According to B3LYP-D4/C-PCM, the third intermediate in the aqueous cleavage of the Hf-O bond of Hf(OSiH3)2(OH)-OSiH3 (a cluster model of a silicate of Hf) by HF2⁻ (3 further explicit waters, etchant at 1 mol/L, a path on which the metal first binds the new group; at this point: with the bond whole and a new group other than water on the metal) has an internuclear distance of the scissile Hf–O bond to the leaving group of 2.310 Å.

At the ωB97X-D3(BJ) level, the reaction of Hf(CH3O)(OH)3 with H2O to form Hf(OH)4 and CH3OH in the gas phase shows a reacting Hf-O bond length in reactant 1 of 1.93 Å, a Mayer bond order of the reacting Hf-O bond in the first reactant of 1.00, a Hirshfeld partial charge on the Hf atom of the first reactant of 0.88 e, a second reactant's reacting H–O bond length of 0.96 Å and a BO_Mayer(H–O) of the reacting bond in reactant 2 of 1.00.